First-principles data

r2SCAN+rVV10 run on CaIn2SnBi2 (Pmc21, no. 26) finished: mean net atomic charge of Ca from Bader analysis = 1.35 e, mean net atomic charge of In from Bader analysis = 0.13 e, mean net atomic charge of Sn from Bader analysis = -0.49 e, mean net atomic charge of Bi from Bader analysis = -0.56 e